r²SCAN run on ordered BaSe₀.₈Te₀.₂ in I4/m finished: enthalpy of formation = -2.3 eV/atom
SevenNet-l3i5 (machine-learned potential) run on Ni₆IrPt in P4/mmm finished: enthalpy of formation = 0.0 eV/atom
PBEsol run on Co2IrNi2Al5 in Amm2 finished: enthalpy of formation = -0.7 eV/atom
PBEsol+D3(BJ) run on SnZn7S7Se in P3m1 finished: enthalpy of formation = -0.8 eV/atom
r²SCAN run on LiNbTe₂ in P6₃/mmc finished: enthalpy of formation = -0.8 eV/atom
PBEsol run on InAl₂P₂As in P3m1 finished: enthalpy of formation = -0.4 eV/atom
r2SCAN+rVV10 run on Ti₃SbTe₆ in R-3 (remark: doubtful: it includes the strain energy of another functional's geometry) finished: enthalpy of formation = -0.6 eV/atom
HSE06 run on ordered Mg₀.₆Zn₀.₄S₀.₂Te₀.₈ in R3m finished: enthalpy of formation = -0.9 eV/atom
PBEsol run on tin selenide in Pm-3m finished: enthalpy of formation = -0.2 eV/atom; vs experiment: SnSe (SOL-B): formation enthalpy -22.6 kcal/mol (298 K)
r2SCAN+D3(BJ) run on TiVNb₂S₈ in P-3m1 finished: enthalpy of formation = -1.3 eV/atom
r²SCAN run on PdCu₃Au₃In₅ in P3m1 finished: enthalpy of formation = -0.1 eV/atom
HSE06 run on Zr₃RuZn₂ in I4/mmm, ordering with I4/mmm symmetry, 67% of pairs unlike (remark: doubtful: it includes the strain energy of another functional's geometry) finished: enthalpy of formation = -0.4 eV/atom
AM05 run on ordered Ta₀.₅Nb₀.₅S₄ in P422 finished: enthalpy of formation = -0.5 eV/atom
r²SCAN run on SrLaO₄ in C2/m, ordering with C2/m symmetry, 64% of pairs unlike finished: enthalpy of formation = -2.5 eV/atom
LDA run on Zn₄InAlO₇ in P6₃/mmc (remark: doubtful: it includes the strain energy of another functional's geometry) finished: enthalpy of formation = -2.2 eV/atom
r²SCAN run on PtCuPTe₂ in Cmc2₁ finished: enthalpy of formation = -0.3 eV/atom